DFT results

CrPSe (P213) by PBE -> density 5.04 g cm⁻³, decomposition energy ΔE_d (compound minus competing phases) 134 meV atom⁻¹, cohesive energy per atom 3.74 eV atom⁻¹
HfCu (P21/m) by PBE -> density 11.68 g cm⁻³, decomposition energy ΔE_d (compound minus competing phases) 50 meV atom⁻¹, cohesive energy per atom 5.09 eV atom⁻¹, DOS(E_F) 0.93 per eV per atom
AcO6TaTh (Cmc21) by r2SCAN -> density 9.34 g cm⁻³, decomposition energy ΔE_d (compound minus competing phases) 23 meV atom⁻¹, cohesive energy per atom 7.56 eV atom⁻¹
Co9Ni (P-3m1) by r2SCAN -> density 9.13 g cm⁻³, decomposition energy ΔE_d (compound minus competing phases) 14 meV atom⁻¹, cohesive energy per atom 4.71 eV atom⁻¹, DOS(E_F) 0.79 per eV per atom